First-principles data

The C-Ga pair (C<sub>Si</sub>–Ga<sub>Si</sub>) in 4H-CSi (4H polytype, charge -1, Cs symmetry, atom: the defect's C, with 4 C as neighbours) was studied in DFT-r2SCAN, where its on-site force constant (stiffest axis, with all other atoms held) equals 23.3 eV/Å², its on-site force constant (middle axis, with all other atoms held) equals 20.4 eV/Å² and its on-site force constant (softest axis, with all other atoms held) equals 20.1 eV/Å².